First-principles data

When BiSb3Se6 (Pm) is calculated with HSE06+D3(BJ), the calculated E_g is 0.3 eV.

We ran HSE on Hf₃NTi (No. 221) and found that its calculated E_g is 0.0 eV.

When Na2GeN2 (I4/mmm) (+1.5% biaxial strain in the (100) plane, other dimensions held) is calculated with HSEsol, the calculated E_g is 1.4 eV.

When GaAl3P3Sb (Cm) (-3% uniaxial strain along [010]) is calculated with r2SCAN-L, the calculated E_g is 0.3 eV.